Tl2MoO4 (space group C2); r2SCAN meta-GGA; B/G ratio 2.17; vl 2.30 km s⁻¹; transverse sound velocity 1.23 km s⁻¹; average sound velocity 1.37 km s⁻¹; Debye temperature TD 152 K; minimum lattice thermal conductivity 0.37 W/(m·K)
Sr5P4 (space group Cmce); r²SCAN+rVV10; B/G ratio 1.64; vl 4.77 km s⁻¹; transverse sound velocity 2.77 km s⁻¹; average sound velocity 3.07 km s⁻¹; Debye temperature TD 303 K; minimum lattice thermal conductivity 0.63 W/(m·K)
HfAsSe (space group Immm); r2SCAN meta-GGA (remark: metallic, and in good metals electrons carry most of the heat); B/G ratio 1.44; vl 4.70 km s⁻¹; transverse sound velocity 2.82 km s⁻¹; average sound velocity 3.12 km s⁻¹; Debye temperature TD 341 K; minimum lattice thermal conductivity 0.78 W/(m·K)
Li4NbO4 (space group I4/m); r2SCAN meta-GGA (remark: metallic, and in good metals electrons carry most of the heat); B/G ratio 1.93; vl 6.50 km s⁻¹; transverse sound velocity 3.60 km s⁻¹; average sound velocity 4.01 km s⁻¹; Debye temperature TD 544 K; minimum lattice thermal conductivity 1.6 W/(m·K)